Calculated properties

r2SCAN meta-GGA gives a Pt dopant on a Be site (PtBe) in bromellite (BeO) a nearest-neighbour distance dNN of Pt (neighbour: O), charge -2 of 1.99 Å, a magnitude of the Pt displacement from its lattice site for defect charge -2 of 0.46 Å, a nearest-neighbour distance dNN of Pt (neighbour: Be), charge -4 of 2.16 Å and a magnitude of the Pt displacement from its lattice site for defect charge -4 of 0.11 Å.
DD-RSH-CAM gives a Pt interstitial defect (Pt_{i}) in corundum-type Ga2O3 (remark: the guest may have taken a host atom's site) a nearest-neighbour distance dNN of Pt (neighbour: O), charge +5 of 1.89 Å and a nearest-neighbour distance dNN of Pt (neighbour: O), charge +4 of 1.94 Å.